DFT results

freestanding (101)-oriented Hf0.5Zr0.5O2 thin film 8 cation layers thick, cut from the ferroelectric orthorhombic Pca2_1 phase, polar axis c, Hf and Zr in alternate planes, at -1.5% biaxial strain, with 1 × (OH⁻ added on the positive face and H⁺ added on the negative face) per 36 Å² cell by LDA on r2SCAN+rVV10 geometries (remark: not checked against measurements; rough, as the bare film leaves this phase) → H2O adsorption energy per pair of charges placed on the faces, relative to the clean slab (negative if exothermic) -3.664 eV
a-InGaZnO4 (low density, 4.75 g/cc), O atom (bonded to 2 In and 1 Zn; 3.50 Å from the defect) at interstitial H (charge -1; as a hydroxyl; nearest metals Zn at 2.4 Å, In at 2.6 Å, In at 2.6 Å, In at 2.9 Å and Zn at 3.2 Å) by HSE06 on r2SCAN geometries (remark: such values missed their lab check; a learned potential made the glass; it may ionize in a larger cell; metals trap two of the electrons, and in HSE06 such forms are almost never as stable as charge +1) → ¹⁷O C_Q 3.78 MHz
4H-silicon carbide [P6_3mc, hexagonal], oxygen at the carbon position paired with boron at the silicon position, 4H polytype, charge 0, spin 1/2, on the hexagonal site of C and the quasi-cubic site of Si, about Cs symmetry by PBEsol on HSE06 geometries → integrated spin density summed over all B sites 0.20 electrons, integrated spin density summed over all C sites 0.24 electrons, integrated spin density summed over all O sites 0.03 electrons, integrated spin density summed over all Si sites 0.53 electrons
uncovered monoclinic HfO2 (-111), reaction Hf* + 2 Al(C2H5)3(g) → [2 Al in Hf's place, with 2 C2H5 adsorbed]* + Hf(C2H5)4(g) at a top Hf atom (originally bonded to 6 O), 1.31 nm² cell by HSE06-D3(BJ)//r2SCAN+rVV10 (remark: not checked against measurements; a state may be metastable) → reaction energy of the conversion -0.93 eV
shorted capacitor of monoclinic (P21/c) ZrO2 (001) between Si-ended CoSi2(001) electrodes, 8 cation planes thick, clamped to the polar phase's lattice, twofold axis a along the polar phase's long axis, fluorite-type CoSi2 strained to fit the film, abrupt single-domain model by PBEsol on r2SCAN+rVV10 geometries (remark: the same calculation in HSE06 missed its lab check) → average electron Schottky barrier of the top and bottom interfaces 0.50 eV, E_F − E_VBM (mean of both interfaces) 3.20 eV
reaction Sc(N(CH3)2)2* → Sc(CH3NCH2)(N(CH3)2)* + H* on Al/Sc-terminated Al3Sc(111) by harmonic transition-state theory on RPBE//rev-vdW-DF2 → log10 of the forward rate constant in s⁻¹ at 200 °C 4.5, log10 of the forward rate constant in s⁻¹ at 300 °C 6.0, log10 of the forward rate constant in s⁻¹ at 400 °C 7.1, log10(k_rev/s⁻¹) at 300 °C, per site at unit coverages 6.5
amorphous SiO2 surface with an OH density of 4.1 nm⁻², reaction [C11H19O2]* + Hf(NMe2)4 → NMe2* + [C11H19O2]Hf(NMe2)3* (Hf(NMe2)4 = tetrakis(dimethylamido)hafnium) at a full inhibitor layer of 2,2,6,6-tetramethyl-3,5-heptanedione (enol) (bound by Hthd + OH* → C11H19O2* + H2O; 1.4 per nm²), less one molecule per cell,, 1.45 nm² cell by optB88-vdW//r2SCAN+rVV10 (remark: not checked against measurements; from a constrained structure, not a true saddle; one patch of a glass that a learned potential made; the slab has a lower form) → transition-state level, with the zero of energy at the separated reactants 0.71 eV, E_TS − E_IS, with the adsorbed state as initial state (IS) 2.14 eV
dissociation of adsorbed Mo(NH)Cl4 into adsorbed Mo(NH)Cl3 and Cl on Mo/N-terminated β-Mo2N(001) by r2SCAN+rVV10//rev-vdW-DF2 (remark: this method puts whole depositions too far uphill; the program warned about an electronic state) → ΔE_r (each adsorbed species calculated separately) -0.76 eV
amorphous HfO2 on amorphous Al2O3, O atom (bonded to 2 Al at 1.85 to 1.91 Å and 2 Hf at 2.16 to 2.24 Å; 0.2 Å into the amorphous HfO2 from the interface) in a stack by r2SCAN ΔSCF on HSE06 geometries (remark: atoms' shifts narrowly missed their lab check; one small model of the interface) → E_B − ⟨E_B⟩ for O 1s (average taken inside the amorphous HfO2) 1.33 eV
gas-phase reaction Fe(CO)5 → Fe(CO)4 + CO by ωB97M-V//PBE0-D3(BJ) (remark: this method missed its lab check; unsure, as CCSD(T) disagrees; a ground state's spin is unsure) → BDE_298 134.1 kJ/mol, Gibbs free energy change of the reaction at 298 K and 1 bar 79 kJ/mol, Gibbs free energy change of the reaction at 500 K and 1 bar 40 kJ/mol, Gibbs free energy change of the reaction at 700 K and 1 bar 3 kJ/mol
CH3I(ads) → CH3(ads) + I(ads) on the W(110) surface by rev-vdW-DF2 (remark: this method missed its lab check) → intrinsic activation energy of the surface step, from the adsorbed reactant 0.28 eV, E_TS − E(gas-phase reactant) -0.95 eV
H-passivated Si(001)-2×1, except at the reaction site, with a single As atom in the closest non-bonded top-layer site of the same type, reaction Cl* + H* → HCl(g) (recombinative desorption) at neighbouring atoms of two dimers in one row (Si-Cl and Si-H), no H on As, 2.36 nm² cell by transition-state theory on rev-vdW-DF2//r2SCAN+rVV10 (remark: r2SCAN+rVV10 missed its lab check on barriers; the products lie above the transition state) → decadic logarithm of the kinetic constant for passing over the barrier, k in s⁻¹, at 400 °C -6.3, decadic logarithm of the kinetic constant for passing over the barrier, k in s⁻¹, at 600 °C -1.6, decadic logarithm of the kinetic constant for passing over the barrier, k in s⁻¹, at 800 °C 1.3, decadic logarithm of the kinetic constant for passing over the barrier, k in s⁻¹, at 1000 °C 3.3
dissociative ionization of gas-phase CH3CHF2 by electron impact to give CH3CHF⁺ + F + 2e⁻, parent molecule: 1,1-difluoroethane by r2SCAN-D4//ωB97X-D3(BJ) → thermochemical onset at 0 K 12.96 eV
H interstitial in amorphous Ga-Zn-O (Ga:Zn = 1:1), 162-atom sample no. 3 by HSE06 (relaxed in HSE06) (remark: a learned potential made the glass; not checked against measurements; the RPA puts such levels lower in energy) → E_CBM − ε(+1/-1) for the lowest-energy site at each q (hydride only at q = -1) -0.03 eV, energy of the conduction band minimum relative to the (+1/-1) transition level, between each charge state's most favourable site -0.03 eV
Ru on Se's site in free-standing monolayer 2H-WSe2 by dielectric-dependent range-separated hybrid r2SCAN (remark: such values missed their lab check) → ε(1+/0) − E_v 0.52 eV, donor ionization energy (1+/0) 2.05 eV, ε(+1/0) vs. vacuum -5.24 eV, acceptor ionization energy (0/1-) 2.08 eV, E_c − ε(0/1-) 0.49 eV, ε(0/-1) vs. vacuum -3.68 eV
a-ZrO2, reaction Zr-O + H2 → Zr-H + H-O of one molecule with one Zr-O bond, at one 2.13 Å bond picked as typical, with the attacked Zr bonded to 6 O, and the leaving O to 3 Zr at angles of 110° and 143° to the bond, at the transition state by r2SCAN+rVV10 (remark: a learned potential made the glass; other bonds change too; the attacked bond doesn't fully break) → ν_imag (rest of the glass frozen) 293 cm⁻¹, separation between the Zr under attack and the departing O 2.43 Å, d(Zr–H) between the attacked atom and the attacking atom from the molecule 1.98 Å, distance between the attacking H of the molecule and the transferred H 1.01 Å, distance between the leaving O and the transferred H 1.17 Å
HCN(ads) → CH(ads) + N(ads) on the Ru(10-11) surface by rev-vdW-DF2 (remark: not checked against measurements) → ΔE_r (each adsorbed species calculated separately) -1.16 eV
the gas-phase dissociation HfH3Cl⁻ → HfH3 + Cl⁻ by ωB97M-V//ωB97X-D3(BJ) (remark: not checked against measurements) → D(0 K) 2.73 eV
the reactant complex of the gas-phase reaction WCl5 + SiH(NH2)3 → WHCl4 + SiCl(NH2)3, doublet; second reactant: a molecular model of a hydride on nitride; surface modeled: silicon nitride by ωB97X-D3(BJ) → d(Si–Cl) for the bond formed by the reaction 3.33 Å, Mayer bond order of the Si–Cl bond formed in the reaction 0.05
gas-phase silylation Cu(P(CH3)3)(acac) + SiH4 → Cu(P(CH3)3)(SiH3) + Hacac, Hacac: acetylacetone (enol), acac: acetylacetonate by ωB97M-V//ωB97X-D3(BJ) → Eckart κ(T) for the highest transition state at T = 100 °C 3.1, Eckart κ(T) for the highest transition state at T = 200 °C 2, Eckart κ(T) for the highest transition state at T = 300 °C 1.6, Eckart κ(T) for the highest transition state at T = 400 °C 1.4
a 4-atom Ti cluster on bare TiN(111), ending in Ti, lowest form found, unreacted with the surface by RPBE (remark: the same calculation in r2SCAN+rVV10 missed its lab check; the program warned about an electronic state; the slab's magnetism may be an artefact) → island binding energy per atom with respect to well-separated adatoms (> 0 if bound) 0.33 eV, dissociation energy for loss of one atom as an isolated adatom 0.53 eV
AlN(0001), with NH2 on three in four of the top Al atoms and NH3 on the rest, reaction N-H* + Hf(NO3)4 → N-Hf(NO3)3* + HNO3, 1.00 nm² cell, gas at 10 Pa by transition-state theory on r2SCAN+rVV10 (remark: this method missed its lab check on sticking probabilities; a higher saddle may lie on the way; an upper limit; the adsorbed molecule has a nearly broken bond; the polar slab has an unscreened field) → lg(r_net / s⁻¹) per site, competing pathways excluded, T = 150 °C -14.6, lg(r_net / s⁻¹) per site, competing pathways excluded, T = 250 °C -12.3, lg(r_net / s⁻¹) per site, competing pathways excluded, T = 350 °C -10.7, lg(r_net / s⁻¹) per site, competing pathways excluded, T = 450 °C -9.5
cyclo[C(C)CHCHCHCH](ads) + O(ads) → cyclo[C(C)CCHCHCH](ads) + OH(ads) on Rh(211) by rev-vdW-DF2 → stretched C-H bond length in the TS geometry (bond breaking) 1.79 Å, transition-state H–O distance for the bond being formed 1.03 Å, TS imaginary mode frequency with a frozen slab (absolute value) 97 cm⁻¹, q_Bader(ads) at the TS -1.18 e, zero-point vibrational energy correction to the forward reaction barrier -0.09 eV
OC(O)CC(O)CFO(ads) → OC(O)CC(O)CO(ads) + F(ads) on the Cu(111) surface by harmonic transition-state theory on optB88-vdW//rev-vdW-DF2 (remark: the same calculation in rev-vdW-DF2 missed its lab check on barriers; a lower path, on which other bonds change too, may exist) → log10 of the forward rate constant in s⁻¹ at 200 °C 1.7, log10 of the forward rate constant in s⁻¹ at 300 °C 3.8, log10 of the forward rate constant in s⁻¹ at 400 °C 5.3, log10(k_rev/s⁻¹) at 300 °C, per site at unit coverages 6.8